Computed values

A neutral Te vacancy in Mg3SSeTe in P3m1 (54-atom cell, from the pure elements) was studied in PET-OMat-S+D3(BJ) (machine-learned potential), where its formation energy equals 2.6 eV.